rhombohedral HfMgN2 in R-3m by M06-2X → calculated band gap 4.99 eV
Cs2BaI4 in C2/m by HISS → calculated band gap 4.71 eV
Au3Zn in P-6m2, (11-20) surface, 4.4 Å film by r²SCAN → calculated band gap 0.00 eV
Y2Au2Pb in P42/mnm, (100) surface, 7.9 Å film by HSE → calculated band gap 0.00 eV
Ta16AgAu in C2/m by HISS → calculated band gap 0.00 eV
tetragonal AlMg3Sc4 in P4/mmm by r²SCAN → calculated band gap 0.00 eV
tetragonal FeIr2Pt in I-4m2 by GGA-PBEsol → calculated band gap 0.00 eV
orthorhombic ordered Ga0.5In0.5As(110) in Pmc2_1, 10.7 Å film by r²SCAN → calculated band gap 1.07 eV; vs experiment: Ga0.5In0.5As (alloy, F-43m): band gap 0.72 eV (polycrystal, 300 K, direct, n = 5e16 to 2.5e18 cm-3, photoconductivity)
monoclinic CuMgO7P2 in C2/c by HSE → calculated band gap 3.70 eV
orthorhombic N2Zr3 in Immm by HSE12s → calculated band gap 0.00 eV
Cs3KS2 in P-4m2 by DFT-LDA → calculated band gap 1.79 eV
tetragonal PdRhTi4(110) in P4/mmm, 8.6 Å film by BEEF-vdW → calculated band gap 0.00 eV